When HfTi3AlN3 [P-6m2] is calculated with PET-OMAD-S (machine-learned potential), the formation energy per atom is -1.62 eV/atom.

When La2YLuO6 [P3m1] (P3m1 order with 30% unlike pairs) is calculated with DFT (PBE), the formation energy per atom is -3.47 eV/atom.

We ran DFT (PBE) on stannite Cu2HgSiTe4 and found that its formation energy per atom is -0.13 eV/atom.

We ran DFT (PBE) on Ir2AlSi2 [P-3m1] (remark: doubtful: it includes the strain energy of another functional's geometry) and found that its formation energy per atom is -0.56 eV/atom.

When Sr2MnS4 [I4/mmm] is calculated with WC (remark: doubtful: it includes the strain energy of another functional's geometry), the formation energy per atom is -1.54 eV/atom.

When Ta3W3C2N [P3] is calculated with SevenNet-l3i5 (machine-learned potential), the formation energy per atom is -0.34 eV/atom.

When Bi2FeAlO6 [C2/m] is calculated with DFT (PBEsol), the formation energy per atom is -1.67 eV/atom.

When AgLiCu2Te2 [P-3m1] is calculated with DFT (PBE), the formation energy per atom is -0.20 eV/atom.

When Ag5AuSn2 [Pm] is calculated with DFT (r2SCAN), the formation energy per atom is -0.01 eV/atom.

When NbPdGe [P4/nmm] is calculated with DFT (PBEsol), the formation energy per atom is -0.31 eV/atom.

When Hg2Zn2SeSTe2 [P3m1] is calculated with rSCAN, the formation energy per atom is -0.43 eV/atom.

When PbCdF4 [R-3m] is calculated with DFT (PBEsol) (remark: doubtful: it includes the strain energy of another functional's geometry), the formation energy per atom is -2.23 eV/atom.

When CdMgAuSn [F-43m] is calculated with DFT (PBEsol), the formation energy per atom is -0.11 eV/atom.

We ran DFT (PBEsol) on Ni8GeSi7 [Pm] (remark: doubtful: it includes the strain energy of another functional's geometry) and found that its formation energy per atom is -0.55 eV/atom.

We ran PBE+D3(BJ) on ReSeTe [P-3m1] and found that its formation energy per atom is 0.07 eV/atom.

When In2GaAl3P3As3 [Cm] is calculated with SevenNet-l3i5 (machine-learned potential), the formation energy per atom is -0.42 eV/atom.